Formula  Space group  Case  Method  Calculated E_g(surface) [eV]
wolframite-type ScTaO4  P2/c  (011) surface, ending in O over Sc  DFT-r2SCAN  4.53